Relaxed structures from a DFT study of amorphous Ti45N30O25; melt-quenched

They can include metastable forms, forms that only their symmetry keeps from distorting, and reference structures, such as a clean host or a free molecule. Many lattices were held, and may come from another functional. Learned potentials proposed many of the starting structures, and made any amorphous part.

A cell of the glass (42 N, 35 O and 63 Ti atoms), relaxed in PBEsol with its volume free:
140
Lattice="11.4183 0 0 0 11.4183 0 0 0 11.4183" pbc="T T T"
O 4.97 6.409 0.078
N 9.206 0.823 0.165
N 4.021 2.097 0.18
Ti 10.242 4.994 0.324
Ti 4.126 4.277 0.386
O 9.451 6.904 0.451
Ti 1.393 3.973 0.553
Ti 8.636 8.818 0.673
N 5.501 11.056 0.721
O 3.776 8.871 0.835
O 10.253 9.962 0.752
O 1.178 1.949 0.912
N 0.655 6.023 0.882
Ti 2.065 7.577 0.901
O 5.952 4.088 1.009
N 6.828 8.075 1.133
Ti 0.715 10.56 1.115
O 2.58 11.346 1.117
Ti 8.404 2.492 1.184
Ti 5.662 1.539 1.266
N 8.541 4.492 1.491
O 7.83 10.422 1.506
Ti 5.053 7.558 1.77
Ti 2.943 1.884 1.888
Ti 7.878 6.436 1.919
Ti 10.838 7.335 1.918
N 0.912 8.748 1.854
Ti 4.152 10.627 2.03
Ti 9.471 11.374 1.967
O 0.004 3.889 2.139
N 2.954 4.021 2.126
Ti 0.186 1.797 2.516
O 3.031 6.832 2.476
N 9.029 8.143 2.529
N 7.078 2.173 2.588
O 9.657 1.833 2.688
N 5.923 6.102 2.715
Ti 6.747 4.26 2.801
Ti 1.401 5.436 2.788
N 11.379 11.193 2.846
N 4.439 0.952 2.914
Ti 7.315 9.117 2.913
Ti 9.875 4.689 3.144
O 5.27 9.155 3.191
Ti 4.141 5.482 3.491
N 11.019 6.247 3.649
Ti 1.042 9.64 3.643
N 1.719 1.834 3.682
O 2.893 10.266 3.651
N 8.125 5.555 3.844
O 8.759 11.119 3.895
Ti 5.771 1.919 4.033
N 5.117 3.812 4
Ti 3.143 3.151 4.216
Ti 9.204 7.283 4.207
Ti 3.771 8.349 4.401
O 10.678 8.792 4.535
O 2.287 4.882 4.595
Ti 8.816 1.645 4.675
O 9.862 3.454 4.655
Ti 6.524 6.497 4.703
Ti 3.986 0.103 4.84
O 5.964 0.103 4.856
N 1.946 8.244 4.888
N 7.463 8.342 4.879
N 4.509 6.67 5.104
Ti 0.345 7.321 5.1
Ti 10.184 10.613 5.056
Ti 6.046 9.764 5.343
Ti 1.038 1.091 5.363
O 7.255 2.675 5.375
O 0.756 10.57 5.421
N 4.253 1.981 5.492
Ti 8.212 4.425 5.462
N 10.485 1.067 5.703
N 4.208 9.499 6.002
N 6.506 5.123 6.301
N 1.168 2.754 6.433
Ti 5.509 3.327 6.357
Ti 2.206 9.648 6.396
O 2.668 0.226 6.529
Ti 10.608 2.937 6.455
O 0.73 6.195 6.509
O 8.114 0.797 6.603
Ti 1.835 4.58 6.572
O 9.398 9.83 6.7
Ti 7.941 8.346 6.811
Ti 4.769 5.908 6.866
Ti 2.993 2.205 6.957
N 3.749 4.153 7.134
N 9.269 4.524 7.065
N 6.644 9.798 7.229
Ti 8.053 2.68 7.425
O 6.375 7.217 7.545
Ti 9.742 0.36 7.608
N 1.013 8.763 7.593
O 6.102 2.082 7.746
Ti 10.66 5.739 7.753
Ti 5.043 8.62 7.81
N 9.123 7.209 7.911
Ti 10.531 8.788 7.93
Ti 6.908 0.127 8.037
Ti 7.758 5.622 7.98
N 3.739 7.038 8.131
Ti 1.824 7.056 8.056
O 10.033 2.27 8.303
Ti 3.759 0.02 8.398
N 1.276 5.017 8.509
O 11.096 10.804 8.501
N 3.337 1.885 8.878
O 7.837 3.709 9.069
Ti 3.048 3.945 9.182
N 8.428 11.379 9.255
Ti 11.219 3.623 9.423
Ti 1.237 9.678 9.489
N 5.502 11.4 9.472
N 5 4.049 9.849
N 10.427 5.455 9.774
N 5.129 8.538 9.787
Ti 5.105 2.007 9.924
Ti 9.414 7.153 9.854
O 10.591 8.819 9.862
N 2.842 10.781 9.884
Ti 8.764 1.99 9.968
O 7.459 6.018 10.008
O 1.417 2.893 10.133
Ti 3.714 7 10.075
Ti 0.971 6.062 10.241
N 1.93 7.86 10.156
O 8.017 8.572 10.232
Ti 10.041 10.84 10.361
Ti 6.712 4.18 10.62
Ti 2.324 1.198 10.741
Ti 6.485 7.558 10.702
Ti 4.469 10.091 10.742
O 0.578 11.25 10.723
N 2.682 5.19 10.84
Ti 7.136 0.035 10.928
N 6.959 2.083 11.045
O 10.022 3.175 10.969

A cell of the glass (42 N, 35 O and 63 Ti atoms), relaxed in PBEsol with its volume free:
140
Lattice="11.4425 0 0 0 11.4425 0 0 0 11.4425" pbc="T T T"
Ti 0.253 7.306 0.087
Ti 6.823 9.957 0.1
O 6.133 2.805 0.212
O 8.131 8.49 0.173
O 11.128 3.537 0.252
O 3.254 5.631 0.252
Ti 1.345 9.904 0.335
O 1.781 0.521 0.462
Ti 1.346 4.608 0.521
N 5.645 7.259 0.496
Ti 7.413 1.184 0.771
O 8.194 4.535 1.181
Ti 7.507 6.659 1.16
N 11.231 9.041 1.154
N 5.213 9.797 1.331
Ti 3.714 11.306 1.297
Ti 9.685 2.988 1.367
O 0.262 5.96 1.454
O 4.537 4.198 1.647
N 8.193 10.855 1.56
Ti 9.361 9.166 1.679
Ti 4.576 6.219 1.752
O 10.693 1.421 2.004
N 1.626 3.156 2.025
Ti 1.3 1.228 2.172
Ti 6.452 3.691 2.221
N 2.32 10.032 2.226
O 6.066 0.865 2.305
O 8.111 2.211 2.358
O 6.345 5.65 2.586
N 8.756 7.341 2.638
Ti 3.495 2.926 2.75
Ti 6.511 10.581 2.738
Ti 4.079 8.97 2.788
Ti 9.355 0.411 2.946
N 3.346 1.021 2.881
O 10.415 4.009 2.87
Ti 10.56 6.106 2.98
N 3.291 7.123 2.974
Ti 0.469 9.642 3.05
O 11.225 7.802 3.534
O 5.652 7.828 3.641
N 10.072 10.19 3.62
N 5.367 2.94 3.675
Ti 0.932 3.811 3.712
O 0.933 0.358 3.853
Ti 7.85 6.003 3.902
Ti 7.025 1.826 4.02
O 0.843 5.616 4.023
Ti 1.681 7.355 4.043
O 7.597 3.94 4.143
Ti 2.703 10.839 4.125
O 7.534 9.736 4.225
Ti 9.19 8.494 4.295
N 2.617 3.045 4.506
O 4.472 9.835 4.508
Ti 9.534 3.26 4.616
O 9.638 5.4 4.651
N 8.917 1.308 4.813
Ti 4.309 6.821 4.775
Ti 4.327 1.752 4.912
O 4.346 5.018 4.861
N 11.391 2.845 5.028
N 1.357 9.393 5.001
N 6.024 0.623 5.266
Ti 5.963 4.082 5.315
Ti 6.417 8.457 5.255
Ti 1.389 1.588 5.537
N 7.962 7.311 5.469
Ti 7.749 11.195 5.647
N 2.549 6.994 5.711
Ti 11.083 10.141 5.72
N 3.071 0.457 5.925
O 10.385 8.265 5.907
Ti 3.137 4.098 6.176
Ti 9.758 6.486 6.192
Ti 4.753 10.817 6.311
N 4.723 2.938 6.545
N 5.259 7.358 6.495
N 9.536 3.447 6.6
N 0.14 0.407 6.691
Ti 9.717 1.443 6.721
Ti 0.858 7.733 6.678
Ti 0.061 3.944 6.767
O 6.572 9.768 6.804
Ti 7.083 6.496 7.03
Ti 6.342 1.708 7.09
N 1.88 2.858 7.148
N 6.689 4.637 7.094
N 0.038 5.926 7.052
Ti 1.989 10.625 7.085
N 8.075 0.582 7.448
Ti 3.517 6.957 7.393
Ti 3.546 1.659 7.627
N 0.3 9.469 7.594
N 3.627 9.509 7.59
O 8.906 6.052 7.844
Ti 8.368 4.037 7.957
N 3.424 5.126 7.966
N 5.219 0.464 8.135
Ti 5.361 8.692 8.095
Ti 0.709 1.614 8.283
Ti 5.072 4.091 8.268
O 1.907 7.411 8.356
N 0.119 3.609 8.699
O 7.068 7.583 8.697
Ti 10.514 10.633 8.698
Ti 6.897 10.732 8.665
O 2.267 0.363 8.807
N 10.36 1.159 9.017
O 7.088 2.76 8.955
Ti 2.14 3.901 9.047
Ti 10.836 5.556 8.967
N 8.807 9.877 9.205
Ti 4.003 10.757 9.211
N 3.98 2.788 9.335
Ti 0.777 8.656 9.313
Ti 8.43 1.281 9.372
O 4.36 7.352 9.408
O 9.284 4.447 9.696
N 10.628 7.529 9.82
Ti 8.782 8.089 9.787
Ti 5.524 1.572 9.898
N 5.619 9.565 9.922
N 5.73 4.836 10.034
Ti 10.391 2.889 10.072
Ti 2.6 6.636 10.095
N 0.988 5.53 10.217
Ti 6.104 6.648 10.156
O 0.265 10.342 10.161
Ti 2.711 1.479 10.428
O 7.047 0.244 10.483
Ti 7.57 4.123 10.822
O 7.91 6.177 10.76
N 4.33 0.515 10.958
O 2.384 3.296 11.009
Ti 4.355 3.922 11.115
N 2.066 8.225 11.077
N 8.759 2.264 11.168
Ti 4.355 8.653 11.183

A cell of the glass (42 N, 35 O and 63 Ti atoms), relaxed in PBEsol with its volume free:
140
Lattice="11.4853 0 0 0 11.4853 0 0 0 11.4853" pbc="T T T"
O 0.101 3.874 0.044
Ti 7.727 5.885 0.106
Ti 10.848 1.881 0.327
N 6.707 3.981 0.372
O 1.766 5.867 0.449
N 10.753 7.161 0.435
O 0.932 9.202 0.363
N 5.109 9.391 0.426
N 5.124 1.444 0.579
O 7.676 8.067 0.647
Ti 6.061 11.103 0.555
N 10.624 11.374 0.558
Ti 10.428 9.256 0.67
Ti 3.085 9.462 0.728
N 8.748 2.034 0.968
O 3.539 4.156 1.149
Ti 11.257 5.479 1.125
Ti 5.727 7.686 1.191
Ti 8.805 0.066 1.312
N 2.323 11.156 1.337
Ti 5.544 4.887 1.608
Ti 6.802 2.236 1.708
O 9.577 4.746 1.773
N 4.164 6.504 1.814
Ti 4.018 2.474 1.869
Ti 1.58 1.289 1.995
N 7.024 6.182 2.096
N 6.927 0.22 2.3
O 11.455 2.431 2.334
N 9.231 9.701 2.303
Ti 2.452 5.466 2.448
Ti 9.557 2.91 2.557
N 3.075 9.023 2.571
Ti 7.885 8.103 2.659
O 5.379 3.375 2.943
O 0.434 5.58 2.914
O 5.893 8.414 3.107
O 3.059 1.567 3.236
Ti 8.404 5.418 3.156
O 7.766 3.261 3.256
O 0.637 0.197 3.4
O 9.291 0.984 3.395
Ti 3.993 7.692 3.383
Ti 1.792 10.166 3.403
N 9.35 7.03 3.544
O 2.4 3.986 3.69
Ti 8.058 10.885 3.698
N 0.588 8.827 3.937
Ti 10.078 8.774 3.933
N 2.505 6.572 4.019
Ti 11.018 1.464 4.31
Ti 0.401 4.042 4.286
N 10.016 3.476 4.43
Ti 6.273 4.119 4.527
N 8.129 9.032 4.598
Ti 0.622 6.799 4.673
Ti 2.816 2.596 4.92
Ti 8.412 1.997 4.98
O 7.78 5.301 5.045
Ti 6.215 8.885 4.984
O 4.907 5.309 5.225
O 2.374 10.32 5.218
O 4.332 8.042 5.337
N 1.019 2.351 5.432
N 7.777 0.148 5.481
N 6.549 2.582 5.524
Ti 8.504 7.199 5.453
O 3.985 1.199 5.724
Ti 3.234 6.574 5.828
O 10.613 7.939 5.754
Ti 5.933 0.703 5.923
N 0.122 5.171 5.936
Ti 0.825 9.211 5.933
Ti 9.626 4.709 5.978
N 9.994 1.443 6.093
O 6.657 7.484 6.385
N 5.532 10.198 6.431
N 1.556 7.437 6.464
O 2.959 3.741 6.6
Ti 3.539 10.811 6.605
Ti 9.256 11.123 6.719
Ti 0.334 0.981 6.804
Ti 5.564 5.65 7.018
N 11.299 10.522 7.019
Ti 1.043 3.749 7.076
O 8.499 3.645 7.19
N 9.13 6.333 7.158
Ti 4.973 8.446 7.346
Ti 11.234 6.742 7.362
Ti 6.63 2.968 7.504
Ti 3.984 2.146 7.585
O 2.327 0.574 7.652
N 8.553 9.444 7.663
N 5.898 1.135 7.789
N 4 6.535 7.783
N 5.042 3.909 7.945
Ti 9.518 2.168 8.047
N 3.331 9.375 7.997
Ti 7.821 7.713 8.095
Ti 6.715 10.663 8.13
N 0.011 2.331 8.179
O 8.606 0.416 8.423
Ti 3.287 4.72 8.396
O 6.817 5.672 8.427
Ti 2.402 7.679 8.401
Ti 10.488 9.285 8.413
Ti 1.67 10.46 8.596
Ti 8.658 5.063 8.718
O 10.69 5.564 8.947
N 6.208 8.718 8.985
N 0.473 7.758 9.138
Ti 1.754 1.92 9.204
N 1.58 3.971 9.194
N 7.155 2.973 9.404
O 11.451 10.759 9.521
N 3.736 1.842 9.552
Ti 11.102 3.787 9.59
Ti 5.627 1.48 9.784
Ti 4.512 9.461 9.843
Ti 5.9 4.559 9.887
O 8.219 6.937 9.921
N 5.612 11.104 9.908
O 9.899 2.043 10.091
Ti 10.15 7.2 10.062
Ti 9.594 11.211 10.176
O 3.906 4.688 10.257
N 9.636 9.16 10.32
O 2.755 10.596 10.352
N 3.136 7.931 10.51
Ti 7.587 9.031 10.486
O 9.208 4.747 10.668
Ti 8.251 3.129 10.942
Ti 1.166 7.523 10.987
Ti 3.381 0.825 11.226
N 1.432 1.665 11.24
Ti 2.109 3.66 11.23
O 5.77 6.3 11.156
N 7.854 10.863 11.242
Ti 0.938 11.159 11.238
Ti 3.686 6.262 11.375
